First-principles data

According to DFT-r2SCAN, Y₄C₂BiS in P-6m2 has an electric field gradient (EFG) V_zz at carbon nuclei of 0.42 ×10²¹ V/m², an asymmetry parameter of the electric field gradient at C of 0.00, an electric field gradient (EFG) V_zz at bismuth nuclei of -82.0 ×10²¹ V/m², an asymmetry parameter of the electric field gradient at Bi of 0.00, an unsigned quadrupole coupling constant (QCC) of Bi of 837 MHz and a highest nuclear quadrupole resonance frequency of bismuth of 140 MHz.
According to DFT-HSE06, Ta4Pt5Sn5 in I-4 has a calculated minimum vertical gap between the valence and conduction bands of 1.91 eV, a calculated band gap with SOC of 1.42 eV and a calculated minimum direct band gap with spin-orbit coupling of 1.84 eV.
According to r2SCAN+U, CrSbO₄ in I-4m2 has an average electron effective mass of 0.70 m_0.
According to r2SCAN+rVV10, CuTcCl₆ in C2/m has a d_NN(Cu–Cl) of 2.30 Å and a d_NN(Tc–Cl) of 2.32 Å.